Calculated properties

Compound	Space group	Case	Functional	Result
cubic Ni4Cu4GaAl7	P-43m	-	DFT-r2SCAN	shear modulus 68 GPa; Young's modulus E 178 GPa
(0001)-oriented rhombohedral Sc2Zr5O13 surface	R3	-	DFT-r2SCAN	E_surf 1.1 J/m^2
orthorhombic Gd2MnN3	Immm	-	DFT-r2SCAN	largest local moment 6.86 Bohr magnetons; net magnetization 0.00 T; energy of the lowest non-ferromagnetic order relative to the ferromagnetic state -83 meV per magnetic atom
orthorhombic Sc2Hf3ZrC4N2	Pmma	-	DFT-r2SCAN	shear modulus 182 GPa; Young's modulus E 433 GPa
(331)-oriented cubic Ti2WNi surface	Fm-3m	treated as non-magnetic	DFT-r2SCAN	electron work function 4.2 eV
orthorhombic BaSiSe3	Pnma	-	DFT-r2SCAN	volume 28 Å³ per atom
Pb3Er8Bi5Te24	Cm	-	r2SCAN+rVV10	shear modulus 13 GPa; Young's modulus E 33 GPa
tetragonal Ca3Hf5C5O3	P4/mmm	-	DFT-r2SCAN	surface energy γ of the lowest-energy face in its most stable termination 0.77 J/m^2; work function of the most stable termination of the lowest-energy surface 1.65 eV
rhombohedral CsYSc2Te4	R-3m	-	DFT-r2SCAN	formation enthalpy -1.5 eV/atom
Bi3Fe5O12	Ia-3d	-	r2SCAN+rVV10	crystallographic density D_x 7.38 g cm⁻³; energy above the lowest-energy combination of other phases 7 meV atom⁻¹; cohesive energy 4.91 eV/atom
orthorhombic AgS2	Pnnm	-	r2SCAN+rVV10	crystallographic density D_x 4.81 g cm⁻³; energy above the lowest-energy combination of other phases 5 meV atom⁻¹; cohesive energy 3.19 eV/atom; density of states at the Fermi level 0.41 per eV per atom
CrNb4V2SiO20	Pm	-	r2SCAN+rVV10	crystallographic density D_x 3.25 g cm⁻³; energy above the lowest-energy combination of other phases 22 meV atom⁻¹; cohesive energy 6.31 eV/atom
rhombohedral Ca3Mg5S8	R-3m	-	DD-r2SCANH	bandgap difference (lowest direct − fundamental, DD-r2SCANH) 0.00 eV
Y2TeO6	P212121	-	DFT-HSE06	calculated minimum vertical gap between the valence and conduction bands 5.30 eV
monoclinic LiSr2Nb5O10	P21	-	DFT-r2SCAN	volume 13 Å³ per atom
Mg2TlSn2As5	C222	-	r2SCAN+rVV10	magnetic moment per atom 0.0 μB per atom